Simulation summary

HSE06 with independent particles, at long wavelengths gives Ta2Ir2InSb (I-42d) (wavelength: 365) a long-wave refractive index by independent particles on HSE06's bands of 3.84 and a long-wave birefringence by independent particles on HSE06's bands of 0.004.
HSE06 with independent particles, at long wavelengths predicts that Fe2O3 (C2/m) (wavelength: 193) has a long-wave refractive index by independent particles on HSE06's bands of 2.15 and a long-wave birefringence by independent particles on HSE06's bands of 0.051. Experiment gives Fe2O3 (hematite, R-3c) a refractive index of 3.22 (at 589 nm) and a size of the birefringence of 0.28 (at 589 nm, uniaxial negative).
HSE06 with independent particles, at long wavelengths predicts that RuSi7 (R-3) (wavelength: 193) has a long-wave refractive index by independent particles on HSE06's bands of 4.75 and a long-wave birefringence by independent particles on HSE06's bands of 0.042.
HSE06 with independent particles, at long wavelengths predicts that YAuO2 (P2/c) (wavelength: 193) has a long-wave refractive index by independent particles on HSE06's bands of 2.28 and a long-wave birefringence by independent particles on HSE06's bands of 0.335.
HSE06 with independent particles, at long wavelengths gives Ga4GeSiTe2 (I-42m) (wavelength: 248) a long-wave refractive index by independent particles on HSE06's bands of 3.32 and a long-wave birefringence by independent particles on HSE06's bands of 0.014.
HSE06 with independent particles, at long wavelengths gives BaLa2MnS5 (I4/mcm) (wavelength: 193) a long-wave refractive index by independent particles on HSE06's bands of 2.43 and a long-wave birefringence by independent particles on HSE06's bands of 0.001.
HSE06 with independent particles, at long wavelengths gives Pb2FeOsO6 (R3) (wavelength: 193) a long-wave refractive index by independent particles on HSE06's bands of 2.61 and a long-wave birefringence by independent particles on HSE06's bands of 0.058.
HSE06 with independent particles, at long wavelengths gives MgTa2S4 (Pnnm) (wavelength: 193) a long-wave refractive index by independent particles on HSE06's bands of 3.19 and a long-wave birefringence by independent particles on HSE06's bands of 0.671.
HSE06 with independent particles, at long wavelengths predicts that cubic BaTiO3 (Pm-3m) (wavelength: 248) has a long-wave refractive index by independent particles on HSE06's bands of 2.23 and a long-wave birefringence by independent particles on HSE06's bands of 0.000. Experiment gives it a refractive index of 2.4 (cubic perovskite, single crystal, paraelectric phase). Experiment gives BaTiO3 (P4mm) a size of the birefringence of 0.064 (single crystal, at 600 nm).
HSE06 with independent particles, at long wavelengths predicts that GeSi5 (I-4m2) (wavelength: 800) has a long-wave refractive index by independent particles on HSE06's bands of 3.25 and a long-wave birefringence by independent particles on HSE06's bands of 0.015.
HSE06 with independent particles, at long wavelengths gives Ba2ZrTeO6 (Fm-3m) (wavelength: 589) a long-wave refractive index by independent particles on HSE06's bands of 2.20 and a long-wave birefringence by independent particles on HSE06's bands of 0.000.
HSE06 with independent particles, at long wavelengths predicts that Sr2AlNbO6 (Fm-3m) (wavelength: 193) has a long-wave refractive index by independent particles on HSE06's bands of 2.00 and a long-wave birefringence by independent particles on HSE06's bands of 0.000.
HSE06 with independent particles, at long wavelengths predicts that Zr3TiO4S4 (P4mm) (wavelength: 193) has a long-wave refractive index by independent particles on HSE06's bands of 3.06 and a long-wave birefringence by independent particles on HSE06's bands of 0.075.
HSE06 with independent particles, at long wavelengths gives ScNbO4 (P21/c) (wavelength: 193) a long-wave refractive index by independent particles on HSE06's bands of 2.14 and a long-wave birefringence by independent particles on HSE06's bands of 0.137.
HSE06 with independent particles, at long wavelengths predicts that CaThP2 (R-3m) (wavelength: 248) has a long-wave refractive index by independent particles on HSE06's bands of 3.23 and a long-wave birefringence by independent particles on HSE06's bands of 0.206.
HSE06 with independent particles, at long wavelengths gives Ti3SnO7 (P21/m) (wavelength: 193) a long-wave refractive index by independent particles on HSE06's bands of 2.29 and a long-wave birefringence by independent particles on HSE06's bands of 0.076.
HSE06 with independent particles, at long wavelengths gives 2H-LiNbS2 (wavelength: 248) a long-wave refractive index by independent particles on HSE06's bands of 3.25 and a long-wave birefringence by independent particles on HSE06's bands of 0.757.
HSE06 with independent particles, at long wavelengths gives SrSmFeO4 (Aem2) (wavelength: 193) a long-wave refractive index by independent particles on HSE06's bands of 2.03 and a long-wave birefringence by independent particles on HSE06's bands of 0.032.
HSE06 with independent particles, at long wavelengths predicts that MgS2 (Pa-3) (wavelength: 193) has a long-wave refractive index by independent particles on HSE06's bands of 2.24 and a long-wave birefringence by independent particles on HSE06's bands of 0.000.
HSE06 with independent particles, at long wavelengths predicts that Cu4Mg2HfTiO8 (C2) (wavelength: 589) has a long-wave refractive index by independent particles on HSE06's bands of 2.13 and a long-wave birefringence by independent particles on HSE06's bands of 0.132.
HSE06 with independent particles, at long wavelengths predicts that MnRh2O4 (Fd-3m) (wavelength: 193) has a long-wave refractive index by independent particles on HSE06's bands of 2.34 and a long-wave birefringence by independent particles on HSE06's bands of 0.000.